Simulation summary

- Fe2NiSn (space group P4/mmm): HSE K<sub>0</sub> 131 GPa
- Y4Ru4Ga (space group C2/m): r²SCAN mean atomic volume 21 Å³ per atom
- ZrTe<sub>2</sub> (space group No. 186): LDA mean atomic volume 28 Å³ per atom
- NaSrSb (space group No. 194), +1% uniaxial deformation along [1-100], cell otherwise fixed: AM05 strain energy per atom 0.319 meV per atom, applied uniaxial stress (σ > 0 for tension) 0.441 GPa
- SnIn2Se2Te2 (space group I-4m2): r²SCAN mean atomic volume 29 Å³ per atom
- ScSb<sub>2</sub> (space group No. 129): HSE K<sub>0</sub> 73 GPa
- ordered In<sub>0.625</sub>Ga<sub>0.375</sub>P (space group No. 12): BEEF-vdW (remark: doubtful: it includes the strain energy of another functional's geometry) heat of formation 0.1 eV per atom
- Y<sub>3</sub>ScGa<sub>2</sub>Se<sub>6</sub> (space group No. 8), (100) biaxial strain, ε = -0.8%: GGA-PBEsol mean atomic volume 23 Å³ per atom